DFT results

- aluminate sodalite Sr₄Al₆O₁₂Se: HSE static dielectric constant 8.9
- Na2GeO3 (space group Cmc21): derived from HSE06, and from the study of self-trapping (r2SCAN, with the carrier's self-interaction removed), with any spin-orbit correction calculated band gap, with any spin-orbit shift, less the depth of the self-trapped hole's level 2.91 eV
- CsSnS₃ (space group P1̄): DD-r2SCANH with spin-orbit coupling excess of the least direct gap over the band gap by DD-r2SCANH 0.07 eV
- γ-LiAlSiO₄: HSE calculated band gap 7.04 eV
- ScV₃O₉(021) surface (space group P2₁/m): r2SCAN+rVV10 (remark: about 0.4 eV less on a face of like energy; the crystal distorts in a learned potential) semilocal electron affinity 6.93 eV, semilocal ionisation energy 8.10 eV
- LiCu₆Al₃ (space group P2₁/m): r²SCAN magnetic moment 0.00 μB/atom
- wurtzite-derived Zn₃WN₄: an optimally tuned hybrid (PBE-based, with a spin-orbit correction) calculated excess of the least direct gap over the band gap, by the optimally tuned hybrid 0.22 eV
- FeTiTe (space group F-43m): r2SCAN+rVV10 shear modulus 85 GPa, Young's modulus 217 GPa